DFT results

| Compound | Space group | Method | Remark | Formation energy [eV per atom] |
|---|---|---|---|---|
| Sr3CoRh2Ir3Ge6 | F222 | optB88-vdW | doubtful: it includes the strain energy of another functional's geometry | -0.67 |
| Ag4In intermetallic | R-3m | r2SCAN+D3(BJ) | doubtful: it includes the strain energy of another functional's geometry | 0.05 |
| CaY3Zr2N6 (calcium yttrium zirconium nitride) | C2/m | DFT (PBEsol) | - | -1.79 |
| TaCo5Al4 intermetallic | P4/mmm | MACE-MPA-0 (machine-learned potential) | - | -0.52 |